Simulation summary

Within scalar-relativistic r2SCAN, the isolated neutral Rb–Re diatomic system (ΔE = E_pair − ΣE_atom, lowest electronic state identified) (remark: not checked against measurements) is found to have an interaction potential at an internuclear distance of 0.35 Å of 9419.4 eV, an interaction potential at an internuclear distance of 0.4 Å of 6466.8 eV, an interaction potential at an internuclear distance of 0.45 Å of 4561.0 eV, an interaction potential at an internuclear distance of 0.5 Å of 3247.0 eV, an interaction potential at an internuclear distance of 0.6 Å of 1703.7 eV and an interaction potential at an internuclear distance of 0.7 Å of 968.4 eV.